Computed values

formula, space group, method, result
Be₃V₂O₈ (beryllium orthovanadate), C2, r²SCAN, bulk modulus 121 GPa
InCa₂TeO₆, P2₁/c, r²SCAN, net magnetic moment μ 0.0 μB per atom